Relaxed structures from a DFT study of Zr on Si's site at the Frank partial of interstitial type in Si (Fd-3m)

They can include metastable forms and reference structures, such as a clean host or a free molecule. Learned potentials proposed many of the starting structures, and made any amorphous part.

The defect in the dipole's cell (Si623Zr), relaxed in r2SCAN:
624
Lattice="20.0514 -20.3168 -0.0005 20.2121 20.3168 -0.0013 0 0 15.3992" pbc="T T T"
Si 25.352 -12.401 0.016
Si 25.366 -10.06 0.049
Si 18.647 -9.76 0.019
Si 14.115 -9.164 0.007
Si 20.896 -9.011 0.035
Si 14.135 -6.771 0.043
Si 27.801 2.949 0.026
Si 25.551 6.807 0.029
Si 18.796 9.019 0.033
Si 25.573 9.196 -0.003
Si 21.043 9.773 0.012
Si 14.337 12.392 0.02
Si 27.649 -9.538 0.09
Si 27.65 -7.161 0.099
Si 20.923 -6.659 0.069
Si 29.933 -6.662 0.073
Si 23.202 -5.97 0.085
Si 16.371 -5.899 0.064
Si 29.957 -4.307 0.099
Si 23.249 -3.591 0.12
Si 16.386 -3.519 0.111
Si 25.535 -2.878 0.137
Si 11.801 -2.812 0.118
Si 18.665 -2.738 0.117
Si 21.031 2.752 0.11
Si 23.305 3.54 0.097
Si 16.45 3.6 0.128
Si 23.321 5.92 0.052
Si 16.493 5.976 0.09
Si 9.776 6.556 0.124
Si 18.771 6.668 0.068
Si 12.042 7.131 0.109
Si 12.04 9.509 0.089
Si 14.322 10.049 0.053
Si 18.709 -0.366 0.177
Si 25.402 -0.447 0.177
Si 20.982 0.379 0.169
Si 14.164 2.889 0.158
Si 9.756 4.16 0.172
Si 14.176 0.469 0.271
Si 27.521 0.532 0.278
Si 11.915 -0.297 0.422
Si 8.298 -1.338 1.477
Si 6.01 -1.135 1.604
Si 31.356 1.342 1.63
Si 33.709 -1.141 1.724
Si 5.951 1.126 1.661
Si 33.639 1.117 1.675
Si 3.841 1.955 1.748
Si 22.082 18.351 1.742
Si 19.745 -19.148 1.766
Si 6.385 -4.763 1.844
Si 8.504 -3.633 1.842
Si 35.831 -1.95 1.773
Si 37.811 1.979 1.754
Si 22.128 16.01 1.84
Si 19.935 19.158 1.766
Si 24.114 -16.062 1.875
Si 17.556 -15.996 1.852
Si 19.751 -15.204 1.865
Si 26.439 -13.255 1.941
Si 13.07 -13.209 1.877
Si 19.751 -12.873 1.903
Si 15.257 -12.234 1.896
Si 21.985 -12.146 1.92
Si 15.271 -9.875 1.929
Si 10.808 -9.568 1.896
Si 17.501 -9.018 1.947
Si 10.856 -7.19 1.89
Si 33.333 -4.744 1.914
Si 35.624 -4.254 1.878
Zr 29.267 -0.646 1.875
Si 31.15 3.66 1.86
Si 6.359 4.737 1.899
Si 33.288 4.777 1.851
Si 28.832 7.226 1.894
Si 22.191 9.035 1.94
Si 28.884 9.603 1.893
Si 24.417 9.899 1.921
Si 17.705 12.151 1.919
Si 24.427 12.254 1.887
Si 19.937 12.884 1.898
Si 13.252 13.246 1.948
Si 26.612 13.229 1.868
Si 19.935 15.215 1.86
Si 28.739 -10.448 2.02
Si 22.009 -9.811 1.957
Si 24.284 -9.187 1.976
Si 31.004 -7.522 2.026
Si 24.311 -6.824 2.004
Si 17.522 -6.656 1.984
Si 26.588 -6.203 2.022
Si 12.979 -6.03 1.971
Si 19.785 -5.88 1.999
Si 26.664 -3.795 2.042
Si 12.969 -3.594 2.033
Si 19.822 -3.516 2.036
Si 29.007 -3.345 2.04
Si 22.111 -2.782 2.049
Si 15.231 -2.738 2.043
Si 24.464 2.756 2.025
Si 19.882 3.529 2.034
Si 26.714 3.642 2.017
Si 19.913 5.893 1.996
Si 26.706 6.072 1.96
Si 13.107 6.199 2.038
Si 22.174 6.674 1.976
Si 15.387 6.821 2.012
Si 8.692 7.49 2.034
Si 15.409 9.184 1.98
Si 17.683 9.816 1.956
Si 10.958 10.422 2.02
Si 22.129 -0.404 2.103
Si 17.572 0.42 2.111
Si 24.397 0.357 2.145
Si 17.595 2.796 2.055
Si 10.79 3.153 2.131
Si 13.07 3.793 2.074
Si 15.306 -0.343 2.168
Si 10.875 0.716 2.423
Si 8.824 -0.068 3.339
Si 5.031 -1.924 3.551
Si 7.149 1.595 3.582
Si 34.658 1.94 3.593
Si 20.755 -18.343 3.695
Si 32.511 -1.574 3.651
Si 2.876 -1.157 3.657
Si 36.838 -1.144 3.691
Si 30.891 0.202 3.679
Si 2.841 1.155 3.674
Si 36.812 1.171 3.67
Si 18.924 18.354 3.696
Si 20.827 -16.001 3.785
Si 23.044 -15.263 3.802
Si 16.459 -15.227 3.78
Si 23.076 -12.95 3.842
Si 16.429 -12.904 3.817
Si 18.643 -12.097 3.831
Si 11.955 -10.226 3.822
Si 9.707 -6.537 3.805
Si 5.18 -4.213 3.76
Si 9.727 -4.148 3.79
Si 32.246 -3.877 3.836
Si 7.441 3.88 3.82
Si 29.954 4.193 3.812
Si 34.499 4.232 3.768
Si 29.983 6.579 3.812
Si 32.122 7.728 3.808
Si 25.575 9.193 3.849
Si 27.737 10.258 3.819
Si 21.049 12.113 3.826
Si 27.783 12.621 3.797
Si 23.26 12.925 3.808
Si 16.614 12.953 3.842
Si 23.224 15.246 3.77
Si 16.645 15.267 3.804
Si 18.858 16.011 3.781
Si 25.355 -12.395 3.867
Si 25.371 -10.052 3.9
Si 18.652 -9.755 3.868
Si 27.655 -9.524 3.939
Si 14.117 -9.162 3.857
Si 20.902 -9.004 3.884
Si 27.656 -7.141 3.948
Si 14.137 -6.77 3.892
Si 20.934 -6.651 3.918
Si 23.216 -5.959 3.931
Si 16.372 -5.898 3.913
Si 27.904 2.857 3.943
Si 23.316 3.535 3.948
Si 23.325 5.916 3.904
Si 16.494 5.976 3.94
Si 18.772 6.668 3.918
Si 25.555 6.803 3.885
Si 18.796 9.019 3.883
Si 12.039 9.51 3.944
Si 21.043 9.773 3.862
Si 14.321 10.048 3.904
Si 14.337 12.391 3.872
Si 29.931 -6.604 3.982
Si 29.949 -4.226 4.014
Si 23.284 -3.578 3.959
Si 16.388 -3.518 3.96
Si 25.581 -2.86 3.971
Si 11.8 -2.813 3.968
Si 18.668 -2.738 3.965
Si 18.717 -0.366 4.027
Si 25.663 -0.429 4.038
Si 20.993 0.378 4.021
Si 21.038 2.751 3.961
Si 14.165 2.889 4.008
Si 16.451 3.601 3.978
Si 9.754 4.16 4.022
Si 9.774 6.556 3.974
Si 12.041 7.131 3.96
Si 28.005 0.355 4.078
Si 14.175 0.469 4.121
Si 11.914 -0.297 4.272
Si 8.295 -1.338 5.327
Si 6.007 -1.135 5.455
Si 5.947 1.126 5.512
Si 33.791 1.149 5.546
Si 31.543 1.462 5.521
Si 19.744 -19.145 5.618
Si 35.851 -1.955 5.62
Si 33.746 -1.114 5.566
Si 3.837 1.956 5.601
Si 37.81 1.982 5.611
Si 22.082 18.353 5.593
Si 19.935 19.16 5.617
Si 24.114 -16.062 5.725
Si 17.555 -15.993 5.701
Si 19.751 -15.202 5.714
Si 13.09 -13.184 5.731
Si 15.272 -12.218 5.747
Si 10.808 -9.569 5.746
Si 10.856 -7.191 5.74
Si 6.384 -4.763 5.694
Si 35.63 -4.255 5.73
Si 8.503 -3.632 5.692
Si 31.198 3.736 5.724
Si 6.358 4.738 5.749
Si 33.325 4.813 5.711
Si 28.833 7.226 5.747
Si 28.884 9.603 5.744
Si 24.428 12.254 5.737
Si 19.937 12.885 5.747
Si 26.612 13.229 5.718
Si 19.935 15.216 5.709
Si 22.127 16.013 5.689
Si 26.439 -13.254 5.791
Si 19.753 -12.87 5.752
Si 21.988 -12.142 5.769
Si 15.279 -9.864 5.779
Si 22.013 -9.806 5.806
Si 24.289 -9.178 5.826
Si 17.507 -9.011 5.796
Si 17.527 -6.65 5.833
Si 12.979 -6.031 5.82
Si 19.791 -5.876 5.846
Si 33.335 -4.736 5.756
Si 19.914 5.893 5.845
Si 26.714 6.061 5.811
Si 22.175 6.672 5.825
Si 22.192 9.034 5.79
Si 15.409 9.185 5.83
Si 17.682 9.817 5.805
Si 24.418 9.897 5.771
Si 17.704 12.152 5.769
Si 13.253 13.252 5.796
Si 28.739 -10.444 5.869
Si 31.007 -7.523 5.888
Si 24.317 -6.812 5.855
Si 26.598 -6.192 5.875
Si 26.645 -3.78 5.9
Si 12.97 -3.595 5.882
Si 19.832 -3.512 5.881
Si 28.922 -3.136 5.948
Si 22.126 -2.782 5.887
Si 15.232 -2.738 5.891
Si 22.174 -0.405 5.931
Si 24.464 0.347 5.945
Si 24.483 2.748 5.871
Si 17.597 2.796 5.904
Si 19.884 3.529 5.881
Si 26.733 3.626 5.86
Si 13.068 3.794 5.923
Si 13.107 6.199 5.888
Si 15.386 6.822 5.862
Si 8.691 7.494 5.883
Si 10.959 10.422 5.877
Si 15.308 -0.344 6.017
Si 17.575 0.419 5.958
Si 10.789 3.153 5.98
Si 28.846 -0.672 6.2
Si 10.873 0.716 6.271
Si 8.822 -0.067 7.188
Si 30.862 0.083 7.252
Si 5.028 -1.923 7.402
Si 7.148 1.595 7.431
Si 32.537 -1.581 7.479
Si 2.873 -1.156 7.51
Si 36.845 -1.145 7.545
Si 2.837 1.156 7.527
Si 36.849 1.169 7.549
Si 34.711 1.952 7.489
Si 20.749 -18.342 7.552
Si 20.826 -16 7.635
Si 16.471 -15.22 7.635
Si 5.18 -4.212 7.609
Si 9.727 -4.148 7.639
Si 34.517 4.241 7.63
Si 27.783 12.621 7.647
Si 23.223 15.249 7.618
Si 18.861 16.01 7.633
Si 18.93 18.352 7.55
Si 23.044 -15.262 7.652
Si 16.435 -12.899 7.67
Si 23.076 -12.948 7.692
Si 25.356 -12.392 7.716
Si 18.647 -12.094 7.682
Si 11.955 -10.226 7.674
Si 25.374 -10.048 7.749
Si 18.653 -9.754 7.718
Si 14.118 -9.161 7.707
Si 20.901 -9.006 7.734
Si 14.137 -6.769 7.742
Si 9.707 -6.537 7.655
Si 32.252 -3.873 7.676
Si 7.441 3.88 7.67
Si 29.956 4.191 7.664
Si 29.98 6.577 7.667
Si 25.558 6.798 7.731
Si 32.122 7.728 7.658
Si 18.796 9.019 7.731
Si 25.575 9.19 7.698
Si 21.042 9.774 7.709
Si 27.737 10.257 7.669
Si 21.048 12.115 7.674
Si 14.337 12.394 7.72
Si 23.258 12.93 7.655
Si 16.615 12.954 7.693
Si 16.646 15.268 7.657
Si 27.658 -9.519 7.789
Si 27.657 -7.136 7.799
Si 20.929 -6.654 7.768
Si 29.921 -6.558 7.812
Si 23.209 -5.966 7.783
Si 16.373 -5.897 7.762
Si 29.938 -4.156 7.847
Si 23.257 -3.589 7.816
Si 16.39 -3.518 7.807
Si 25.545 -2.88 7.835
Si 11.8 -2.813 7.816
Si 18.672 -2.738 7.81
Si 21.042 2.749 7.806
Si 27.895 2.834 7.797
Si 23.32 3.53 7.789
Si 16.448 3.6 7.824
Si 23.327 5.913 7.751
Si 16.493 5.975 7.787
Si 9.775 6.557 7.823
Si 18.77 6.669 7.765
Si 12.041 7.131 7.811
Si 12.04 9.51 7.796
Si 14.322 10.05 7.753
Si 25.54 -0.456 7.933
Si 18.728 -0.366 7.868
Si 21.013 0.376 7.852
Si 14.163 2.887 7.855
Si 9.754 4.161 7.871
Si 14.172 0.467 7.966
Si 11.912 -0.298 8.119
Si 27.801 0.307 8.082
Si 8.296 -1.337 9.176
Si 31.379 1.35 9.243
Si 6.008 -1.135 9.304
Si 33.734 -1.113 9.407
Si 5.947 1.126 9.363
Si 33.668 1.148 9.353
Si 22.081 18.351 9.447
Si 19.753 -19.147 9.485
Si 6.384 -4.761 9.543
Si 8.503 -3.632 9.541
Si 35.842 -1.948 9.469
Si 3.837 1.956 9.452
Si 37.823 1.981 9.487
Si 22.13 16.011 9.54
Si 19.933 19.159 9.474
Si 24.114 -16.061 9.574
Si 17.56 -15.993 9.556
Si 19.754 -15.201 9.567
Si 26.44 -13.252 9.64
Si 13.08 -13.204 9.579
Si 19.754 -12.87 9.604
Si 15.263 -12.229 9.597
Si 21.988 -12.143 9.62
Si 15.274 -9.871 9.629
Si 10.808 -9.569 9.597
Si 17.503 -9.017 9.646
Si 10.856 -7.191 9.59
Si 33.329 -4.736 9.603
Si 35.624 -4.249 9.578
Si 31.185 3.656 9.558
Si 6.358 4.739 9.598
Si 33.305 4.787 9.56
Si 28.833 7.225 9.598
Si 22.189 9.037 9.635
Si 28.883 9.603 9.595
Si 24.412 9.908 9.612
Si 17.707 12.15 9.618
Si 24.425 12.261 9.582
Si 19.938 12.884 9.597
Si 26.611 13.231 9.566
Si 13.252 13.254 9.643
Si 19.938 15.215 9.56
Si 28.74 -10.443 9.718
Si 22.011 -9.808 9.657
Si 24.287 -9.181 9.676
Si 31 -7.497 9.723
Si 24.311 -6.817 9.706
Si 17.522 -6.655 9.683
Si 26.591 -6.2 9.728
Si 12.979 -6.031 9.67
Si 19.785 -5.881 9.697
Si 12.97 -3.595 9.731
Si 19.819 -3.517 9.733
Si 22.108 -2.786 9.743
Si 15.232 -2.739 9.739
Si 17.592 2.795 9.749
Si 24.466 2.754 9.726
Si 19.878 3.53 9.723
Si 26.725 3.616 9.711
Si 19.91 5.894 9.69
Si 26.713 6.058 9.66
Si 13.109 6.192 9.734
Si 22.17 6.675 9.667
Si 15.387 6.82 9.71
Si 8.693 7.494 9.733
Si 15.411 9.183 9.677
Si 17.684 9.815 9.654
Si 10.955 10.437 9.717
Si 26.628 -3.791 9.756
Si 28.907 -3.152 9.814
Si 22.133 -0.409 9.794
Si 17.569 0.419 9.795
Si 24.403 0.356 9.832
Si 10.789 3.152 9.829
Si 13.07 3.789 9.771
Si 15.304 -0.344 9.86
Si 28.815 -0.709 10.112
Si 10.875 0.715 10.121
Si 8.825 -0.068 11.038
Si 30.841 0.067 11.101
Si 5.032 -1.924 11.253
Si 32.524 -1.592 11.321
Si 7.151 1.595 11.28
Si 34.619 1.93 11.312
Si 20.76 -18.343 11.41
Si 2.877 -1.157 11.361
Si 36.828 -1.145 11.398
Si 2.845 1.155 11.381
Si 36.782 1.168 11.387
Si 18.917 18.354 11.403
Si 20.829 -16 11.487
Si 23.045 -15.263 11.503
Si 16.459 -15.231 11.485
Si 16.426 -12.908 11.519
Si 23.076 -12.949 11.542
Si 18.639 -12.1 11.532
Si 11.954 -10.229 11.523
Si 9.707 -6.535 11.504
Si 5.181 -4.213 11.46
Si 9.728 -4.146 11.489
Si 32.245 -3.883 11.527
Si 7.442 3.88 11.519
Si 29.959 4.171 11.5
Si 34.502 4.226 11.478
Si 29.986 6.564 11.511
Si 32.12 7.724 11.506
Si 25.567 9.208 11.536
Si 27.735 10.263 11.517
Si 21.049 12.113 11.525
Si 27.782 12.624 11.496
Si 23.26 12.926 11.507
Si 16.616 12.953 11.54
Si 23.224 15.247 11.47
Si 16.647 15.268 11.501
Si 18.86 16.011 11.48
Si 25.356 -12.394 11.566
Si 25.372 -10.051 11.599
Si 18.648 -9.759 11.568
Si 27.657 -9.525 11.64
Si 14.116 -9.164 11.557
Si 20.896 -9.011 11.584
Si 27.653 -7.143 11.65
Si 14.135 -6.772 11.592
Si 20.923 -6.659 11.619
Si 23.202 -5.972 11.634
Si 16.37 -5.9 11.612
Si 23.294 3.543 11.633
Si 23.315 5.924 11.596
Si 16.494 5.975 11.638
Si 18.771 6.667 11.615
Si 25.539 6.825 11.56
Si 18.797 9.018 11.582
Si 12.043 9.5 11.629
Si 21.043 9.773 11.56
Si 14.323 10.046 11.599
Si 14.34 12.389 11.564
Si 29.918 -6.567 11.662
Si 29.931 -4.164 11.71
Si 23.244 -3.595 11.668
Si 16.384 -3.521 11.658
Si 25.531 -2.887 11.69
Si 11.802 -2.813 11.666
Si 18.661 -2.74 11.662
Si 18.695 -0.368 11.714
Si 20.959 0.38 11.695
Si 21.022 2.753 11.651
Si 27.883 2.843 11.655
Si 14.165 2.888 11.706
Si 16.45 3.6 11.675
Si 9.755 4.159 11.72
Si 9.775 6.555 11.672
Si 12.043 7.124 11.652
Si 25.512 -0.462 11.796
Si 14.178 0.468 11.817
Si 11.916 -0.297 11.969
Si 27.775 0.31 11.966
Si 8.299 -1.338 13.026
Si 31.331 1.34 13.11
Si 6.011 -1.135 13.154
Si 5.956 1.126 13.213
Si 33.629 1.139 13.221
Si 19.73 -19.148 13.324
Si 35.823 -1.95 13.324
Si 33.706 -1.122 13.262
Si 3.847 1.955 13.302
Si 37.791 1.976 13.318
Si 22.081 18.352 13.295
Si 19.932 19.158 13.32
Si 24.115 -16.062 13.425
Si 17.553 -15.998 13.404
Si 19.749 -15.205 13.416
Si 13.074 -13.208 13.429
Si 15.258 -12.233 13.447
Si 10.807 -9.568 13.444
Si 10.856 -7.19 13.439
Si 6.385 -4.762 13.394
Si 33.34 -4.751 13.444
Si 35.629 -4.255 13.423
Si 8.505 -3.632 13.391
Si 31.173 3.653 13.412
Si 6.359 4.736 13.448
Si 33.298 4.78 13.409
Si 28.832 7.227 13.437
Si 28.884 9.604 13.44
Si 24.427 12.255 13.435
Si 19.938 12.884 13.447
Si 26.611 13.23 13.417
Si 19.935 15.215 13.41
Si 22.128 16.01 13.39
Si 26.439 -13.257 13.49
Si 19.749 -12.874 13.453
Si 21.984 -12.147 13.47
Si 15.271 -9.875 13.479
Si 22.007 -9.812 13.506
Si 24.283 -9.187 13.526
Si 17.499 -9.02 13.496
Si 31.013 -7.55 13.544
Si 17.518 -6.658 13.533
Si 12.979 -6.03 13.52
Si 19.78 -5.884 13.547
Si 26.669 3.695 13.509
Si 19.911 5.893 13.544
Si 26.689 6.106 13.482
Si 22.171 6.675 13.523
Si 22.19 9.036 13.488
Si 15.41 9.184 13.528
Si 17.684 9.816 13.504
Si 24.416 9.9 13.468
Si 17.705 12.151 13.468
Si 13.256 13.24 13.488
Si 28.738 -10.451 13.567
Si 24.305 -6.823 13.557
Si 26.586 -6.213 13.578
Si 26.615 -3.804 13.607
Si 12.969 -3.594 13.582
Si 19.812 -3.521 13.584
Si 22.098 -2.789 13.595
Si 15.231 -2.738 13.592
Si 22.074 -0.411 13.623
Si 24.312 0.363 13.644
Si 17.592 2.796 13.603
Si 24.436 2.765 13.561
Si 19.879 3.53 13.58
Si 13.07 3.793 13.622
Si 13.108 6.198 13.585
Si 15.387 6.821 13.561
Si 8.691 7.488 13.582
Si 10.962 10.403 13.552
Si 28.894 -3.18 13.682
Si 15.305 -0.344 13.716
Si 17.57 0.42 13.657
Si 10.79 3.153 13.68
Si 28.75 -0.719 14.021
Si 10.878 0.716 13.971
Si 8.828 -0.069 14.889
Si 30.833 0.017 14.98
Si 5.032 -1.924 15.101
Si 7.155 1.595 15.132
Si 20.755 -18.344 15.245
Si 32.524 -1.636 15.196
Si 2.877 -1.158 15.208
Si 36.827 -1.146 15.245
Si 2.842 1.155 15.223
Si 36.779 1.167 15.234
Si 34.613 1.927 15.166
Si 18.917 18.354 15.249
Si 20.826 -16.003 15.335
Si 16.457 -15.232 15.333
Si 5.18 -4.213 15.309
Si 9.728 -4.147 15.339
Si 29.935 4.18 15.341
Si 34.499 4.224 15.326
Si 27.783 12.621 15.346
Si 23.224 15.246 15.319
Si 18.858 16.011 15.331
Si 23.043 -15.266 15.352
Si 23.073 -12.953 15.392
Si 16.424 -12.91 15.368
Si 18.638 -12.101 15.381
Si 11.952 -10.228 15.371
Si 9.707 -6.537 15.354
Si 32.251 -3.93 15.37
Si 7.443 3.88 15.37
Si 29.976 6.571 15.358
Si 32.115 7.725 15.353
Si 27.737 10.258 15.367
Si 21.049 12.113 15.375
Si 23.26 12.925 15.357
Si 16.614 12.954 15.391
Si 16.644 15.268 15.354
